DFT results

zinc sulfide (110) (F-43m) on zinc silicon arsenide (110) (I-42d) by r2SCAN+rVV10 => work of separation (WoS) 1.44 J/m², minimum film–substrate interatomic distance 2.24 Å, interface dipole Δ -0.16 eV
gallium antimonide/In0.4375Ga0.5625Sb heterostructure (substrate: Al0.5Ga0.5Sb(001)) by HSE06 with spin–orbit coupling => CBO (In0.4375Ga0.5625Sb relative to GaSb) -0.115 eV, VBO (GaSb relative to In0.4375Ga0.5625Sb) -0.105 eV, theoretical bandgap of GaSb 0.533 eV, theoretical bandgap of In0.4375Ga0.5625Sb 0.313 eV